{"formula": "InGaZnO4", "sg": "P2/m", "case": "interstitial N, Ga and Zn ordered in rows, charge +2, spin 1/2, about Cs symmetry, nucleus: In with 6 O at 2.09 to 2.43 Å and 1 N at 2.20 Å, 2.2 Å from the atom with the most spin", "xc": "DD-PBE0 on HSE06 geometries", "remark": "the isotropic part lacks core polarization", "Fermi contact hyperfine parameter a of ¹¹⁵In [MHz]": -57.7, "anisotropic ¹¹⁵In hyperfine interaction constant b (A∥ = a + 2b) [MHz]": -3.51}
{"formula": "densified glassy SiO2", "case": "one H2 molecule, in the ring of 8 Si and 8 O forming one cell's limiting constriction, whose centre lies 1.92 Å from the nearest atom of the undistorted network, shortest contact 2.18 Å for H···O", "xc": "r2SCAN on r2SCAN+rVV10 geometries", "remark": "not checked against measurements; the glass is a bond-switching model", "activation energy for permeation, from the gas phase to the top of the easiest path through the glass [eV]": 0.72, "diffusion energy barrier ΔE_diff (top of the easiest pathway through the glass, with the lowest-energy site as zero) [eV]": 0.76}
{"formula": "the reaction 5 Nb(CH3)3Cl2(g) + 3/2 Si2Cl6(g) + 17 H2(g) → Nb5Si3(s) + 15 CH4(g) + 19 HCl(g)", "xc": "rev-vdW-DF2", "remark": "this method missed its lab check, putting depositions too far uphill", "E_elec(products) − E_elec(reactants) [eV]": -5.18, "Gibbs reaction energy at 200 °C, all gases at 1 bar each [eV]": -9.79, "Gibbs reaction energy at 300 °C, all gases at 1 bar each [eV]": -10.99, "Gibbs reaction energy at 400 °C, all gases at 1 bar each [eV]": -12.12}
{"formula": "a-Si3N4 with 4.3 F/nm² and 4.3 NH/nm²", "case": "reaction BuSH → SBu* + H* (by S-H scission, opening one of the surface's Si-N bonds; BuSH = butanethiol), A = 1.16 nm² per cell", "xc": "optB88-vdW//r2SCAN+rVV10", "remark": "r2SCAN+rVV10 missed its lab check on barriers; its edge-sharing tetrahedra may be unusually reactive; one patch of a glass that a learned potential made; the slab has a lower form", "ΔE‡ (from the adsorbed state) [eV]": 0.99, "transition-state energy referenced to the reactants at infinite separation [eV]": 0.16}
{"formula": "HfO2 in the tetragonal P42/nmc structure with Lu replacing 18.8% of the cations, charge-balanced by vacancies on 4.69% of the O sites", "case": "zero stress, one Hf26Lu6O61 special quasirandom structure (SQS)", "xc": "DFT (LDA)", "remark": "not checked against measurements; the tetragonal cell is distorted, and is tetragonal only on average; nearer to cubic than to tetragonal", "shortest pseudocubic lattice parameter [Å]": 5.047, "intermediate axis length of the pseudocubic unit cell [Å]": 5.051, "longest pseudocubic lattice parameter [Å]": 5.051}
{"formula": "fluorinated beta-Ga2O3(010), 11.6 F/nm²", "case": "reaction Ga* + 3 F* + 2 PMe3(g) → Ga vacancy + GaF3(PMe3)2(g) at a top Ga atom (originally bonded to 3 F and 2 O), surface area of 1.37 nm² per cell", "xc": "HSE06-D3(BJ)//r2SCAN+rVV10", "remark": "not checked against measurements; the surface is metastable, as it has a lower form", "net reaction energy per atom removed [eV]": 1.85}
{"formula": "monoclinic hafnia", "case": "native O interstitial, charge state +2, C1 symmetry", "xc": "PBEsol at r2SCAN's lattice", "mean separation of the defect's oxygen atom from 2 neighbouring oxygen atoms [Å]": 1.491}
{"formula": "CF2C(O)O on the (0001) surface of ruthenium", "xc": "RPBE//rev-vdW-DF2", "remark": "the same calculation in rev-vdW-DF2 missed its lab check", "E_form using H2O, CH4, HF and H2 gases as references [eV]": 5.00}
{"formula": "isolated Mo adatom on Cu(110)", "xc": "DFT (PBEsol)", "remark": "the same calculation in r2SCAN+rVV10 missed its lab check on metal adatoms; the adatom is metastable, as it's lower once it enters or rearranges the surface; functionals disagree on its spin", "energy of adsorption from the free atom (negative for stable adsorption) [eV]": -3.675}
{"formula": "Mn solute atom in the Σ9 (221)/[1-10] symmetric tilt GB of face-centred cubic Ir", "case": "one segregated atom for every 0.89 nm² of boundary", "xc": "DFT (r2SCAN)", "remark": "this method missed its lab check", "impurity segregation energy from substitutional solution in bulk iridium, energetically most favourable site (negative if bound) [eV]": -0.15}
{"formula": "isolated Mo atom dissolved in a-SiO2 (OH:Si = 1:6)", "case": "in the 0 charge state, mean over the most stable site of each cell", "xc": "HSE06 on r2SCAN geometries", "remark": "not checked against measurements; the glass is a bond-switching model", "solution energy relative to a free Mo atom [eV]": -2.45}
{"formula": "asymmetric 40.5° grain boundary (5 -14 3)/(-5 -13 6) (Σ23) in fcc Rh", "xc": "DFT (PBEsol)", "remark": "not checked against measurements", "specific grain boundary energy [J/m²]": 1.87}